Computed values

Task: estimate the MACE-MPA-0 (machine-learned potential) result for InLaNa₂Te₄ (P2/m, no. 10).
Answer: shear modulus (Hill average) 11.27 GPa, Young's modulus (Hill average) 28.54 GPa, Poisson's ratio (Hill average) 0.266, longitudinal speed of sound in a polycrystal 2.643 km/s, transverse speed of sound in a polycrystal 1.492 km/s and elastic Debye temperature 153.7 K

Task: estimate the GGA-PBEsol result for Mg₃SrSi₂ (Pn3̄m, no. 224).
Answer: shear modulus (Hill average) 17.61 GPa, Young's modulus (Hill average) 46.56 GPa, highest zone-centre vibration of the computed cell 314.9 cm⁻¹, energy of mixing from Mg2Si and Sr2Si in the Fm-3m structure 158.7 meV/atom, Poisson's ratio (Hill average) 0.322 and longitudinal speed of sound in a polycrystal 5.334 km/s

Q: What does rVV10 give for At₂I (C2, no. 5)?
A: The shear modulus (Hill average) is 5.30 GPa, the Young's modulus (Hill average) is 14.20 GPa and the Poisson's ratio (Hill average) is 0.339.

Task: estimate the PET-MAD-S 1.6 (machine-learned potential) result for InPt₂MgBa (I4̄m2, no. 119).
Answer: shear modulus (Hill average) 27.82 GPa, Young's modulus (Hill average) 74.21 GPa, elastic constant C11 105.4 GPa, elastic constant C12 47.90 GPa, elastic constant C13 63.08 GPa and elastic constant C33 115.6 GPa

Task: estimate the MACE-MPA-0 (machine-learned potential) result for Sn₂Pd₂Ba (C2/m, no. 12).
Answer: shear modulus (Hill average) 16.47 GPa, Young's modulus (Hill average) 44.61 GPa, Poisson's ratio (Hill average) 0.354, longitudinal speed of sound in a polycrystal 3.129 km/s, transverse speed of sound in a polycrystal 1.486 km/s and elastic Debye temperature 167.7 K

Task: estimate the PET-OMAD-S (machine-learned potential) result for Lu₄CS₃ (I4/mmm, no. 139).
Answer: shear modulus (Hill average) 52.76 GPa, Young's modulus (Hill average) 134.6 GPa, elastic constant C11 238.4 GPa, elastic constant C12 32.79 GPa, elastic constant C13 36.89 GPa and elastic constant C33 212.2 GPa

Q: What does PET-MAD-S 1.6 (machine-learned potential) give for In₆PAs₅ (C222, no. 21)?
A: The shear modulus (Hill average) is 24.61 GPa, the Young's modulus (Hill average) is 64.52 GPa, the Poisson's ratio (Hill average) is 0.311, the Vickers hardness (empirical estimate) is 3.717 GPa, the longitudinal speed of sound in a polycrystal is 4.066 km/s and the transverse speed of sound in a polycrystal is 2.131 km/s.

Task: estimate the PET-OMAD-S (machine-learned potential) result for PtPdSr₂Ge₆ (Amm2, no. 38).
Answer: shear modulus (Hill average) 27.89 GPa, Young's modulus (Hill average) 74.86 GPa, Poisson's ratio (Hill average) 0.342, longitudinal speed of sound in a polycrystal 3.935 km/s, transverse speed of sound in a polycrystal 1.928 km/s and elastic Debye temperature 236.7 K

Task: estimate the PET-OMAD-S (machine-learned potential) result for Zn₂PtSrSi (I4mm, no. 107).
Answer: shear modulus (Hill average) 33.78 GPa, Young's modulus (Hill average) 89.24 GPa, elastic constant C11 132.4 GPa, elastic constant C12 37.75 GPa, elastic constant C13 68.46 GPa and elastic constant C33 141.9 GPa

Task: estimate the PET-OMat-S (machine-learned potential) result for Mg2Cd2Sn2Se5S (Cm).
Answer: shear modulus (Hill average) 24.28 GPa, Young's modulus (Hill average) 63.45 GPa, highest zone-centre vibration of the computed cell 240.0 cm⁻¹, energy of mixing from MgCdSnS3 and MgCdSnSe3 in the P3m1 structure 1.387 meV/atom, Poisson's ratio (Hill average) 0.307 and longitudinal speed of sound in a polycrystal 3.997 km/s

Task: estimate the MACE-MPA-0 (machine-learned potential) result for HgZn₃Pt₄Hf₄ (P1̄, no. 2).
Answer: shear modulus (Hill average) 57.21 GPa, Young's modulus (Hill average) 154.1 GPa, highest zone-centre vibration of the computed cell 212.3 cm⁻¹, Poisson's ratio (Hill average) 0.346, longitudinal speed of sound in a polycrystal 4.056 km/s and transverse speed of sound in a polycrystal 1.967 km/s

Task: estimate the GGA-PBEsol result for GaIn₅AsPSb₄ (Cm, no. 8).
Answer: shear modulus (Hill average) 23.85 GPa, Young's modulus (Hill average) 61.47 GPa, highest zone-centre vibration of the computed cell 291.7 cm⁻¹, energy of mixing from In5GaAs2Sb4 and In5GaP2Sb4 in the Cm structure 0.033 meV/atom, Poisson's ratio (Hill average) 0.289 and Vickers hardness (empirical estimate) 3.601 GPa

Q: What does GGA-PBEsol give for LiNaCsSb (R3m, no. 160)?
A: The shear modulus (Hill average) is 6.35 GPa, the Young's modulus (Hill average) is 16.37 GPa, the elastic constant C11 is 36.11 GPa, the elastic constant C12 is 6.98 GPa and the elastic constant C13 is 3.38 GPa.

Task: estimate the MACE-MPA-0 (machine-learned potential) result for ScRbC₂S₆ (R3̄, no. 148) (remark: doubtful: it relaxed to a cell whose proportions differ from the given one's by over 8%).
Answer: shear modulus (Hill average) 7.05 GPa, Young's modulus (Hill average) 19.43 GPa, elastic constant C11 36.84 GPa, elastic constant C12 21.70 GPa, elastic constant C13 19.96 GPa and elastic constant C33 43.03 GPa

Q: What does PET-MAD-S 1.6 (machine-learned potential) give for Pd₈NbTa₃ (C2/m, no. 12)?
A: The shear modulus (Hill average) is 73.15 GPa, the Young's modulus (Hill average) is 194.9 GPa, the highest zone-centre vibration of the computed cell is 231.4 cm⁻¹, the energy of mixing from TaPd2 and NbPd2 in the Immm structure is -0.195 meV/atom, the Poisson's ratio (Hill average) is 0.332 and the longitudinal speed of sound in a polycrystal is 4.687 km/s.

Task: estimate the MACE-MPA-0 (machine-learned potential) result for Ag₂Ni₂CaSrSi₄ (C222, no. 21).
Answer: shear modulus (Hill average) 43.01 GPa, Young's modulus (Hill average) 110.4 GPa, highest zone-centre vibration of the computed cell 367.5 cm⁻¹, energy of mixing from CaNiAgSi2 and SrNiAgSi2 in the I-4m2 structure 4.720 meV/atom, Poisson's ratio (Hill average) 0.283 and longitudinal speed of sound in a polycrystal 5.184 km/s

Task: estimate the PET-OMat-S (machine-learned potential) result for Mg2HgZn2S5 (R3m).
Answer: shear modulus (Hill average) 21.78 GPa, Young's modulus (Hill average) 58.08 GPa, elastic constant C11 90.97 GPa, elastic constant C12 40.79 GPa, elastic constant C13 38.37 GPa and elastic constant C33 105.9 GPa

Q: What does PET-OMat-S (machine-learned potential) give for K₆OTe₂ (P3̄m1, no. 164)?
A: The shear modulus (Hill average) is 10.05 GPa, the Young's modulus (Hill average) is 24.90 GPa, the elastic constant C11 is 30.40 GPa, the elastic constant C12 is 7.59 GPa, the elastic constant C13 is 10.04 GPa and the elastic constant C33 is 26.94 GPa.

Q: What does PET-OMAD-S (machine-learned potential) give for Sc2RuCo (Fm-3m)?
A: The shear modulus (Hill average) is 60.94 GPa, the Young's modulus (Hill average) is 158.6 GPa, the elastic constant C11 is 240.5 GPa, the elastic constant C12 is 79.50 GPa, the elastic constant C44 is 50.53 GPa and the Poisson's ratio (Hill average) is 0.301.

Task: estimate the PET-MAD-S 1.6 (machine-learned potential) result for HfNbSi4C6 (Cm).
Answer: shear modulus (Hill average) 93.23 GPa, Young's modulus (Hill average) 240.0 GPa, Poisson's ratio (Hill average) 0.287, longitudinal speed of sound in a polycrystal 7.618 km/s, transverse speed of sound in a polycrystal 4.164 km/s and elastic Debye temperature 608.4 K

Q: What does GGA-PBEsol give for In4PAs3 (I-42m)?
A: The shear modulus (Hill average) is 27.81 GPa, the Young's modulus (Hill average) is 71.96 GPa, the elastic constant C11 is 82.32 GPa, the elastic constant C12 is 46.12 GPa, the elastic constant C13 is 46.13 GPa and the elastic constant C33 is 81.92 GPa.

Q: What does MACE-MPA-0 (machine-learned potential) give for InCa₂SbO₆ (C2/m, no. 12)?
A: The shear modulus (Hill average) is 63.08 GPa, the Young's modulus (Hill average) is 163.9 GPa, the Poisson's ratio (Hill average) is 0.299, the longitudinal speed of sound in a polycrystal is 6.494 km/s, the transverse speed of sound in a polycrystal is 3.476 km/s and the elastic Debye temperature is 489.9 K.

Task: estimate the SevenNet-0 (machine-learned potential) result for Ti2CoAl3 (R-3m).
Answer: shear modulus (Hill average) 49.96 GPa, Young's modulus (Hill average) 133.0 GPa, elastic constant C11 196.5 GPa, elastic constant C12 94.66 GPa, elastic constant C13 99.43 GPa and elastic constant C33 202.8 GPa

Q: What does PET-OMat-S (machine-learned potential) give for AgCo₂Ru (P3m1, no. 156)?
A: The shear modulus (Hill average) is 69.29 GPa, the Young's modulus (Hill average) is 182.8 GPa, the elastic constant C11 is 303.4 GPa, the elastic constant C12 is 137.9 GPa, the elastic constant C13 is 95.09 GPa and the elastic constant C33 is 261.0 GPa.